Computed values

Crystal & Space group & Functional & Result \\
\hline
Cl$_{6}$HgPaSr & #163 & r2SCAN+rVV10 shifted to the HSE06 gap & n$_{∞}$ 1.69; ε$_{inf}$ 2.85; index of refraction n for 589 nm light 1.72; birefringence Δn at long wavelengths 0.011; double refraction for 589 nm light 0.012; Abbe coefficient 32 \\
Cu$_{2}$GeS$_{4}$Sr & #5 & r2SCAN shifted to the HSE06 gap & 589 nm refractive index for polarization 53° off the c-axis 2.41; refractive index at 589 nm in a direction 11° from the a axis 2.68; refractive index n along [010] at λ = 589 nm 2.78 \\
AsCeNTc & #129 & DFT-r2SCAN & unscreened free-carrier plasma energy ħω_p 2.55 eV; minimum unscreened plasma energy over polarizations 0.51 eV; lowest plasmon frequency 16.77 eV; solar absorptance α$_{s}$ (opaque) 54 %; daylight transmittance of a 10 nm film 30 %; width of the hyperbolic region 0.01 eV \\
Zr5NiPb3 & P63/mcm & DFT-r2SCAN & shear modulus 60.7 GPa; Young's modulus 153 GPa; Poisson's ratio (μ) 0.26; density ρ 9.63 g/cc; inverse volume compressibility 108 GPa; Ranganathan–Ostoja-Starzewski anisotropy index 0.03 \\
C18H32N8O6PtS4 & P-1 & r2SCAN+rVV10 & effective mass of electrons (12° from the normal to the a–c plane) 23 m0 \\
trichlorosulfonium hexachloroantimonate & #166 & r2SCAN+rVV10 & S–Cl nearest-neighbor distance 2.00 Å; Sb–Cl nearest-neighbor distance 2.39 Å \\
Ga$_{3}$Sr$_{4}$Zn & #44 & DFT-r2SCAN & free-carrier plasma frequency 2.67 eV; r.m.s. Fermi speed 3.06 ×10⁵ m/s; λ × ρ$_{0}$ 22.3 ×10⁻¹⁶ Ω m²; lowest plasma frequency ω$_{p}$ 1.96 eV; maximum Drude plasma frequency 2.98 eV; product of bulk resistivity and mean free path (ρ$_{0λ}$) along the optimal axis 18.0 ×10⁻¹⁶ Ω m² \\
CdCs$_{3}$H$_{5}$ & #140 & r2SCAN + SOC & energy separation of the spin-split valence bands 0.00 meV; linear spin-splitting coefficient for holes 0.00 eV Å; conduction-band spin splitting Δ$_{c}$ 0.00 meV; spin-splitting strength α in the conduction band 0.00 eV Å \\